Simulation summary

r²SCAN predicts that ClO3Ra2Y (P4/nmm) has an energy offset between the first and second valence bands of 0.00 eV.